crystal & symmetry & system & functional & remark & magnetic moment per atom [μB/atom] \\
\hline
trigonal NiPtCo & P3m1 & +3% equibiaxial strain in (112̄0), other strain components zero & DFT (PBEsol) & - & 0.93 \\
Li2InNiF8 & Cmmm & at 6 GPa & hybrid DFT (HSE06) & - & 0.08 \\
CaNi5 & P6/mmm & - & DFT (PBEsol) & - & 0.35 \\
tetragonal PbFeCu & P4/nmm & - & LDA+SOC & - & 0.73 \\
Ag2CoSnS4 & I-42m & - & hybrid DFT (HSE06) & - & 0.38 \\
tetragonal FePO₄ & I4₁/a & at a pressure of 6 GPa & HISS & - & 0.83 \\
trigonal VMo₃S₂Se₆ & P3m1 & - & hybrid DFT (HSE06) & - & 0.11 \\
hexagonal MnScGe & P6̄2m & - & DFT (r2SCAN) & - & 1.18 \\
tetragonal Cd₆NiMn & I4/mmm & at a pressure of 12 GPa & DFT-LDA & - & 0.00 \\
trigonal Sn₂VTiS₈ & P3̄m1 & (0001) biaxial strain, ε = -1.2% & HLE17 & - & 0.08 \\
orthorhombic CoCsS₂ & Immm & (100) biaxial strain, ε = -2.25% & hybrid DFT (HSE06) & doubtful: the run may have ended in a false, metastable or unconverged electronic or spin state & 0.25 \\
monoclinic VNiO₄ & C2/m & +3% strain along [010], no Poisson relaxation & r²SCAN+rVV10 & - & 0.17 \\
rhombohedral Ni₄CaO₈ & R3̄m & - & hybrid DFT (HSE06) & - & 0.15 \\
NiTa2Cl12 & P-1 & -3.6% uniaxial strain along [100], other dimensions held & r²SCAN+rVV10 & - & 0.13 \\
full-Heusler GaCo₂Zr & Fm3̄m & (001) biaxial strain, ε = +2% & DFT (r2SCAN) & - & 0.26 \\
orthorhombic PdCo₆Fe & Pmm2 & - & HISS & - & 1.82 \\